Calculations on Ti on the Mo site at the (103)[010] symmetric tilt grain boundary in C11b MoSi₂ (one impurity atom per 0.99 nm²) with RPBE (remark: not checked against measurements) yield a lowest segregation energy, referenced to a substitutional site in bulk MoSi₂ (negative values favour segregation) of -0.44 eV.
With r²SCAN, we obtain for copper on Mo sites in the tetragonal MoSi₂(110) / Ta-terminated WC-type TaN(0001) coincidence interface (on the highest-compression Mo site, 1 solute per 0.71 nm², 4:9 surface-cell ratio, 0.1° in-plane rotation, TaN under 2.8% and 2.5% strain) (remark: not checked against measurements; an idealized interface, with no sites tried inside the TaN) an E_seg vs. substitutional solute in bulk MoSi₂ (E_seg < 0: segregation favored) of 0.03 eV.
With r²SCAN, we obtain for Al substituting for Si at the coincidence interface of tetragonal MoSi₂(110) with bcc Ta(110) (substitution at the Si site under greatest compression, one solute per 1.06 nm², 3:7 surface-cell ratio, relative rotation 24.7°, Ta under 1.4% and -3.1% strain) (remark: not checked against measurements; an idealized interface, with no sites tried inside the Ta) an E_seg vs. substitutional solute in bulk MoSi₂ (E_seg < 0: segregation favored) of 0.22 eV.
Calculations on Cu on the Mo site at the tetragonal MoSi₂(110)/O-terminated α-quartz SiO₂(0001) coincidence interface (1 solute per 1.59 nm², 9:7 surface unit cell match, twist angle 19°, SiO₂ strain 4.4% and 4%) with r²SCAN (remark: not checked against measurements; an idealized interface, with no sites tried inside the SiO2; the partner has distorted) yield a lowest segregation energy, referenced to a substitutional site in bulk MoSi₂ (negative values favour segregation) of -3.21 eV.